Na3MoO4(IO3) (P-1) by r2SCAN → Mo 4d electron count per atom (filled states) 3.4, mean energy of the filled molybdenum 4d states measured from the valence band edge -3.57 eV, I 5p electron count per atom (filled states) 2.3, mean energy of the filled iodine 5p states measured from the valence band edge -4.80 eV, O 2p electron count per atom (filled states) 4.9, mean energy of the filled oxygen 2p states measured from the valence band edge -1.88 eV
La2SnSb (Cmcm) by r2SCAN+rVV10 → volume 33.5 Å³/atom
cubic Sc₃SnB (Pm3̄m, cubic) by r2SCAN → bulk modulus K 88 GPa
rhombohedral ordered Hf₀.₃₇₅Zr₀.₅Ti₀.₁₂₅N (R3̄m, rhombohedral) by r2SCAN → absorptive part of the interband relative permittivity at 0.5 eV 61, absorptive part of the interband relative permittivity at 0.75 eV 16, absorptive part of the interband relative permittivity at 1 eV 7.6, absorptive part of the interband relative permittivity at 1.25 eV 4.2, absorptive part of the interband relative permittivity at 1.5 eV 2.8, absorptive part of the interband relative permittivity at 2 eV 2.5
LiTbTe2 (P-3m1) by HSE06 (remark: 4f levels left out) → computed smallest direct band-gap energy E_g,dir 2.30 eV, computed E_g^SOC 1.15 eV, computed minimum direct band gap with spin-orbit coupling 2.08 eV
Ba2Pt3AgSn4 (P-4m2) by r2SCAN → total DOS at the Fermi energy calculated with SOC 0.48 per eV per atom
triclinic C₂₀H₁₃N₃S (P1̄, triclinic) by r2SCAN+rVV10 → mean Bader basin volume V_Bader of C 10.7 Å^3, mean Bader basin volume V_Bader of H 6.7 Å^3, mean Bader basin volume V_Bader of N 13.4 Å^3, mean Bader basin volume V_Bader of S 26.9 Å^3
Li2MgTeSe4 (Imma) by r2SCAN → Te 5s electron count per atom (filled states) 2.0, mean energy of the filled tellurium 5s states measured from the valence band edge -11.57 eV, Te 5p electron count per atom (filled states) 3.1, Se 4p electron count per atom (filled states) 4.9, mean energy of the filled selenium 4p states measured from the valence band edge -2.29 eV
monoclinic Pt₂SnSb₃ (Pm, monoclinic) by r2SCAN → absorptive part of the interband relative permittivity at 3 eV 24, absorptive part of the interband relative permittivity at 5 eV 8.0
monoclinic Mn₂AgAu₆ (C2/m, monoclinic) by r2SCAN → computed E_g^SOC 0.00 eV
orthorhombic Ca₅Ag (Pnma, orthorhombic) by r2SCAN → Bader partial charge averaged over Ca sites 0.67 e, Bader partial charge averaged over Ag sites -3.36 e
NiRhAl2 (Pmma) by r2SCAN → bulk modulus K 194 GPa